Computed values

Within WC, a neutral V_Cd center in a sheet of Cd1 Cl2 (36-atom cell) is found to have a work function of 8.0 eV.